crystal & symmetry & method & result \\
\hline
ordered In₀.₂₅Ga₀.₅Al₀.₂₅As₀.₂₅Sb₀.₇₅ & Cm & DFT (r2SCAN) & mass density 5.196 g/cm³; avg. NN distance rNN 2.581 Å; a 14.36 Å; length of lattice vector b 4.342 Å; unit-cell edge length c 7.504 Å; conventional unit cell angle β 99.87 deg \\
VS₂IBr & P-1 & r²SCAN+D3(BJ) & mass density 4.306 g/cm³; avg. NN distance rNN 2.375 Å; a 6.417 Å; length of lattice vector b 6.632 Å; unit-cell edge length c 7.520 Å; ⟨dNN⟩ (V site, 9-fold coordination) 2.590 Å \\
PtAl5 & P-3m1 & DFT (r2SCAN) & mass density 5.815 g/cm³; avg. NN distance rNN 2.712 Å; a 2.881 Å; unit-cell edge length c 13.11 Å; ⟨dNN⟩ (Pt site, 12-fold coordination) 2.746 Å \\
ordered W₀.₅Mo₀.₅TiC₂ & R3m & DFT (r2SCAN) & mass density 8.600 g/cm³; avg. NN distance rNN 2.162 Å; a 3.056 Å; unit-cell edge length c 30.33 Å; ⟨dNN⟩ (Mo site, 6-fold coordination) 2.186 Å \\